Computed values

compound & symmetry & method & remark & net spin moment [μB/atom] & measured \\
\hline
Hf$_{8}$B$_{2}$As$_{2}$Te$_{5}$ & R-3m & r2SCAN+rVV10 & - & 0.0 & - \\
Ti2TaB6 & P6/mmm & GGA-PBE & - & 0.0 & - \\
KCrSe$_{2}$O$_{8}$ & C2/m & r²SCAN & - & 0.0 & - \\
Cr$_{2}$RbCl$_{6}$ & Cm & r2SCAN+U+rVV10 & the magnetic order is undecided & 0.0 & - \\
LiGaSiO4 & I-4 & r²SCAN & - & 0.0 & - \\
SiBO$_{3}$F & R3 & r²SCAN & - & 0.0 & - \\
RaN$_{6}$ & P2$_{1}$/m & r²SCAN & - & 0.0 & - \\
MnZrV2O8 & I-4m2 & r2SCAN+U & - & 0.0 & - \\
GaNi$_{3}$Co & Cmmm & r²SCAN & - & 0.6 & - \\
RhSrGe & Pnma & r²SCAN & - & 0.0 & - \\
MgCl$_{2}$·H$_{2}$O & Pmn2$_{1}$ & rev-vdW-DF2 & - & 0.0 & - \\
Eu2SiO4 & C2221 & r2SCAN+rVV10 & - & 2.0 & Eu2SiO4 (orthorhombic, Pnma): saturation moment per atom 1.86 μB (single crystal, 0 K) \\
ScZrAl2 & Amm2 & r²SCAN & the magnetic order is undecided & 0.0 & - \\
SrIBr & Pnma & r2SCAN+rVV10 & - & 0.0 & - \\
Dy1 Ge2 Ir4 & P4$_{2}$/mnm & GGA-PBE & 4f moments left out & 0.0 & - \\
Li2HgO2 & I4/mmm & GGA-PBE & - & 0.0 & - \\